First-principles data

## tin monosulfide, isolated sheet
optB86b-vdW results
remark: doubtful
hole conductivity effective mass (directional harmonic mean): 0.198 m0

## GeSiO4 (P2)
DFT-LDA results
remark: doubtful
hole conductivity effective mass (directional harmonic mean): 4.751 m0

## clinopyroxene MgGeO3 (C2/c), at 3 GPa
TPSS results
hole conductivity effective mass (directional harmonic mean): 2.056 m0

## tetragonal manganese dioxide (No. 102), (001) in-plane biaxial strain of +1%
DFT (PBE) results
remark: doubtful
hole conductivity effective mass (directional harmonic mean): 2.178 m0

## orthorhombic AgGaSeS (No. 24), ε_biax = -3% in the (001) plane, all other strains zero
DFT (PBEsol) results
hole conductivity effective mass (directional harmonic mean): 0.261 m0
elastic strain energy: 20.91 meV per atom
half-trace of the in-plane stress tensor (compression negative): -5.076 GPa

## monoclinic ordered PbS0.5Se0.5 (No. 12)
DFT (PBE) results
remark: doubtful: the gap is so narrow that the bands may be inverted
hole conductivity effective mass (directional harmonic mean): 0.103 m0

## tetragonal SrPbZr2O6 (No. 123), lattice fixed to that of SrCaZr2O6
DFT (PBEsol) results
remark: doubtful
hole conductivity effective mass (directional harmonic mean): 1.583 m0

## orthorhombic zinc metasilicate (No. 44), -2% [010] uniaxial strain
DFT (PBE) results
hole conductivity effective mass (directional harmonic mean): 0.969 m0
elastic strain energy: 3.276 meV per atom
applied uniaxial stress (σ > 0 for tension): -5.507 GPa

## Hf8O13 (R-3), -0.8% biaxial strain in the (10-10) plane
DFT (PBEsol) results
remark: doubtful
hole conductivity effective mass (directional harmonic mean): 0.651 m0

## monoclinic Sc2InAl3N6 (No. 8), (001) in-plane biaxial strain of -4.5%
DFT (PBEsol) results
remark: doubtful
hole conductivity effective mass (directional harmonic mean): 0.816 m0

## monoclinic ordered GeS0.5Te0.5 (No. 8)
GLLB-SC results
hole conductivity effective mass (directional harmonic mean): 0.357 m0

## hexagonal Hf2N2S (No. 194)
DFT (PBE) results
hole conductivity effective mass (directional harmonic mean): 0.438 m0

## 15R-zinc sulfide, -2.4% [11-20] uniaxial strain
DFT (PBE) results
hole conductivity effective mass (directional harmonic mean): 0.433 m0
elastic strain energy: 3.188 meV per atom
applied uniaxial stress (σ > 0 for tension): -2.055 GPa
experiment: unstrained ZnS (phase not stated): hole mass 0.57 m_e (weighted average)

## MgCdAlGa3O8 (R3m)
DFT (PBEsol) results
remark: doubtful
hole conductivity effective mass (directional harmonic mean): 1.117 m0

## InGaS2 (R3m)
r²SCAN+D3(BJ) results
hole conductivity effective mass (directional harmonic mean): 0.401 m0

## InGa2Sb3 (R3)
mBJ results
hole conductivity effective mass (directional harmonic mean): 0.094 m0